wurtzite GaN (P63mc), Zn on Ga's site next to a vacancy of N, charge 0, atom: N with 3 Ga at 1.91 to 1.94 Å and 1 Zn at 1.97 Å, 2.0 Å from the defect / HSE06 ΔSCF on r2SCAN geometries (remark: such values missed their lab check) / ΔEB(N 1s) relative to the perfect crystal -0.37 eV
(101) face of alpha-cristobalite SiO₂ carrying 4.9 hydroxyls per square nanometre as single silanols, N atom (in C3H11AlNO3; bonded to 3 C and Al) of the adsorbed product of the step O-AlH2(NMe3)* + O3 → O-AlH(NMe3)(OOOH)* (earlier: AlH3(NMe3) binds at O-H and loses H as H2), adsorbed at a surface density of 0.61 × 10¹⁴ per cm² / r2SCAN ΔSCF on r2SCAN+rVV10 geometries (remark: not checked against measurements; the product may have lower forms) / core-level N 1s binding-energy shift (relative to N bonded to 3 C and Al in gaseous AlH3(NMe3)) 0.37 eV / initial-state part of the N 1s shift (relative to N bonded to 3 C and Al in gaseous AlH3(NMe3)) 0.97 eV / final-state (screening) part of the N 1s shift (relative to N bonded to 3 C and Al in gaseous AlH3(NMe3)) -0.60 eV
coherent epitaxial film of Al₀.₂₅Ga₀.₇₅N on the (0001) surface of GaN, N atom (bonded to 1 H at 1.01 Å and 3 Ga at 1.95 Å; bonded to the added H; 6.3 Å into the Al0.25Ga0.75N from the interface at the Ga face (0001) of GaN) at interstitial H (charge +1; 5.3 Å into the Al0.25Ga0.75N from the interface at the Ga face (0001) of GaN) in a stack / r2SCAN ΔSCF on HSE06 geometries (remark: atoms' shifts narrowly missed their lab check; one small model of the interface; the alloy is an ordered stand-in; includes this model's interface dipole) / N 1s core-level shift relative to the mean binding energy inside defect-free GaN 1.18 eV
0.5 ML O(3-fold hollow)/W(110)-(2×1), N atom (in H3N2; bonded to H and N, and to 2 W of the surface) of the adsorbed product of the step N2H4 → NHNH2* + H* (N2H4 dissociates at a bond to H), adsorbed at a surface density of 0.88 × 10¹⁴ per cm² / r2SCAN ΔSCF on r2SCAN+rVV10 geometries (remark: not checked against measurements; the product may have lower forms) / EB(N 1s) + Φ(adsorbate-free surface) − EB(N 1s, N bonded to 2 H and N in N₂H₄ gas) -1.37 eV / initial-state contribution to the N 1s core-level shift relative to N bonded to 2 H and N in gas-phase N₂H₄ (work function of the adsorbate-free surface added) 2.53 eV / final-state contribution ΔE_final to the N 1s BE shift from N bonded to 2 H and N in gaseous N₂H₄ (vacuum-referenced by adding the adsorbate-free surface's work function) -3.90 eV